First-principles data

elemental ruthenium (P6₃/mmc, #194), ordered alloy with Pb substituting for 1 of 16 Ru atoms, Ru₁₅Pb (P-6m2), uncharged cell, stretched in the [0001] direction with all other strains free to relax
functional: RPBE
remark: not checked against measurements; earlier instabilities weren't tested; the pure host has one before its peak
ideal strength in tension (first peak of the true stress vs. strain curve): 25.4 GPa
ε_eng at peak tensile stress: 12.5 %
relative change in ideal tensile strength (ITS) compared with the undoped material: -36.1 %

monoclinic HfO2 (P21/c), La on Hf's site next to Nb on Hf's site, charge -1, spin 1/2, about C1 symmetry
functional: PBEsol on HSE06 geometries
total net spin on hafnium atoms: 0.09 electrons
total net spin on lanthanum atoms: 0.00 electrons
total net spin on niobium atoms: 0.67 electrons
total net spin on oxygen atoms: 0.24 electrons